Calculated properties

Within r²SCAN, Ti2Co2Ir2ZnIn (P-4m2, tetragonal) is found to have a states at Fermi level with spin-orbit coupling of 0.32 per eV per atom. Within r²SCAN, Ti6IrTe2 (P-62m, hexagonal) is found to have a states at Fermi level with spin-orbit coupling of 0.76 per eV per atom. Within r²SCAN, Ta2P (Pnnm, orthorhombic) is found to have a states at Fermi level with spin-orbit coupling of 0.39 per eV per atom and a cohesive energy with spin-orbit coupling of 6.96 eV/atom. Within r²SCAN, PdAu3In2 (C2/m, monoclinic) is found to have a states at Fermi level with spin-orbit coupling of 0.29 per eV per atom. CaPd6Au6 (Immm, orthorhombic) was studied in r²SCAN, where its states at Fermi level with spin-orbit coupling equals 0.48 per eV per atom. La3AsTe2 (C2/m, monoclinic) was studied in r2SCAN+rVV10, where its states at Fermi level with spin-orbit coupling equals 0.48 per eV per atom. ScMg3Pt12 (P4/mmm, tetragonal) was studied in r²SCAN, where its states at Fermi level with spin-orbit coupling equals 0.87 per eV per atom and its cohesive energy with spin-orbit coupling equals 5.15 eV/atom. Pd6Au5Ga (Immm, orthorhombic) was studied in r²SCAN, where its states at Fermi level with spin-orbit coupling equals 0.27 per eV per atom. Within r²SCAN, W4Ir5Ga (P4/mmm) is found to have a states at Fermi level with spin-orbit coupling of 0.36 per eV per atom. La2RhPt3As4 (P-4m2, tetragonal) was studied in r²SCAN, where its states at Fermi level with spin-orbit coupling equals 0.38 per eV per atom. Ba5PI5 (C2/m, monoclinic) was studied in r2SCAN+rVV10, where its states at Fermi level with spin-orbit coupling equals 0.44 per eV per atom. ZrCuAuIn (F-43m) was studied in r²SCAN, where its states at Fermi level with spin-orbit coupling equals 0.33 per eV per atom. CaEuCd2Pb2 (P3m1, trigonal) was studied in r²SCAN, where its states at Fermi level with spin-orbit coupling equals 0.14 per eV per atom. Within r2SCAN+rVV10, KTlAsSe3 (Pmmn, orthorhombic) is found to have a states at Fermi level with spin-orbit coupling of 0.08 per eV per atom. Ag7Au2In2 (C2/m, monoclinic) was studied in r²SCAN, where its states at Fermi level with spin-orbit coupling equals 0.29 per eV per atom. Sr3Au11 (Immm) was studied in r²SCAN, where its states at Fermi level with spin-orbit coupling equals 0.25 per eV per atom.